α-phase Al₂O₃(0001) surface after hydroxylation, with an areal density of bridging OH of 15.3 nm⁻², reaction O-AlMeCl* + O3 → O-AlCl(OOOMe)* (oxidant's insertion; following O-H* + AlMe2Cl → O-AlMeCl* + CH4; the grafted Al is bonded to one O and two OH of the surface), periodic surface cell, 1.37 nm² by RPBE//r2SCAN+rVV10 (remark: not checked against measurements; a barrierless path may exist; a higher saddle may lie on the way; one determinant describes ozone poorly; the saddle covers only a later part of the step; the saddle covers only part of the step) -> reverse barrier height Eb,rev 1.96 eV
(111) surface of silicon with every outermost atom terminated by a single hydrogen atom, etch step (*Si)SiI3 + HI(g) → *SiH + SiI4(g) (HI breaking the last Si-Si back bond; once the site has reacted with 2 HI), supercell cross-section 1.15 nm² by HSE06-D3(BJ)//r2SCAN+rVV10 (remark: r2SCAN+rVV10 missed its lab check on barriers; a lower path may exist; may include the relief of strain in an etched pit; other bonds change too) -> backward activation energy Ea,b (adsorbed products as reference) 2.24 eV
hydroxylated β-Ga₂O₃(010) with 5.8 terminal and 5.8 bridging OH/nm², reaction O-InEt2* + H2O → O-InEt(OH)* + C2H6 (co-reactant's ligand exchange; following O-H* + InEt3 → O-InEt2* + C2H6; the grafted In is bonded to one O and two OH of the surface), periodic surface cell, 1.37 nm² by RPBE//r2SCAN+rVV10 (remark: r2SCAN+rVV10 missed its lab check on barriers; a higher saddle may lie on the way; a lower path may exist; the saddle covers only a later part of the step; the saddle covers only part of the step) -> energy barrier of the reverse surface reaction, from adsorbed products 1.77 eV
O vacancy near the amorphous HfO₂/amorphous SiO₂ interface (model 2), 1.0 Å into the amorphous HfO2 from interface 1, total charge 0, reaction: the O vacancy + H2 → 2 H on its cations by r2SCAN+rVV10 (remark: one path at one site in one model; the H2 is bound to the site; not checked against measurements) -> back-reaction barrier, Eb,rev 1.31 eV
Si₀.₅Ge₀.₅(100)-(2×1), with one Cl on each dimer atom, etch step (*Ge)2(*GeCl)SiCl + Cl(g) → (*Ge)(*GeCl)SiCl2 + *Ge• (Cl• breaking the Si-Ge back bond, from the Si side), initial bond lengths at one Si site: Si–Cl 2.04 Å, Si–Ge 2.38, 2.39, 2.46 Å, cell area 1.22 nm² by rev-vdW-DF2//r2SCAN+rVV10 (remark: r2SCAN+rVV10 missed its lab check on barriers; a structure isn't fully relaxed; its electronic state is in doubt; one random arrangement of the alloy; semilocal DFT tends to lower or remove radicals' barriers; the saddle may be that of another motion) -> transition-state energy relative to the final state, ETS − EFS 1.45 eV
vacant O site near the amorphous Al₂O₃/monolayer MoS₂ interface, 6.2 Å into the amorphous Al2O3 from interface 1, total charge 0, reaction: the O vacancy + H2 → 2 H on its cations by HSE06+D3(BJ) (remark: one path at one site in one model; may include a change elsewhere in the stack; more than one step, with one saddle converged; not checked against measurements) -> back-reaction barrier, Eb,rev 2.92 eV
an O vacancy near the interface of amorphous La2O3 on amorphous SiO2, 1.2 Å into the amorphous SiO2 from interface 1, total charge 0, reaction: Si-Si + HF → Si-F + H-Si by r²SCAN (remark: one path at one site in one model; may include a change elsewhere in the stack; the products have a lower arrangement; not checked against measurements) -> back-reaction barrier, Eb,rev 2.71 eV, EFS − EIS -1.19 eV
amorphous SiO₂ with a surface OH density of 4.1 nm⁻², etch step (*O)SiF3 + HF(g) + MeOH(g) → *OH + CH3OH(g) + SiF4(g) (HF breaking the last Si-O back bond, with MeOH as the proton's relay; once the site has reacted with 2 HF), Si site with initial Si-F bond lengths of 1.56, 1.57 and 1.57 Å and Si-O of 1.60 Å, cleavage of the 1.60 Å bond, 1.45 nm² surface cell by r2SCAN+rVV10 (remark: this method missed its lab check on barriers; a higher saddle may lie on the way; a lower path may exist; one patch of a glass that a learned potential made; one site of one small amorphous model; the saddle covers only a later part of the step; the saddle covers only part of the step; the surface is metastable, as it has a lower form) -> reverse activation energy from an intermediate 0.52 eV
bare bixbyite Y2O3(111), ligand transfer O* + MoF6 → O-MoF5* + F*, which hands F to a top Y atom (originally bonded to 5 O), 1.94 nm² cell by RPBE//r2SCAN+rVV10 (remark: not checked against measurements; a higher saddle may lie on the way; its electronic state is in doubt; the barrier may be largely the molecule's release from another site) -> transition-state energy relative to the final state, ETS − EFS 0.84 eV
threefold-coordinated Ga atom with one dangling bond and three N neighbours, near the interface between Al₂SiO₅ and GaN(0001), 0.9 Å into the GaN from interface 1, the Ga face, (0001), of GaN against Al2SiO5, total charge 0, reaction: among the atoms of Ga• + H2, a step that breaks H-H and forms Ga-H by HISS (remark: one path at one site in one model; a more direct path may be much lower; the end was held apart, and is no minimum; not checked against measurements) -> back-reaction barrier, Eb,rev 0.16 eV
near-interface Ge dangling bond with three O back-bonds at GeO₂/Ge(110), 2.0 Å into the amorphous GeO2 from interface 2, total charge 0, reaction: Ge• + H2 → Ge-H + H by RPBE (remark: one path at one site in one model; an end point may not be fully relaxed; the end is hardly a minimum; not checked against measurements) -> back-reaction barrier, Eb,rev 0.04 eV, EFS − EIS 1.49 eV
bare β-Si3N4(0001), reaction SiH2(NEt2)2 → SiH2(NEt2)* + NEt2* (dissociative adsorption), slab area 1.50 nm² per cell by r2SCAN+rVV10 (remark: this method missed its lab check on barriers; other bonds change too) -> energy barrier in the reverse direction 4.41 eV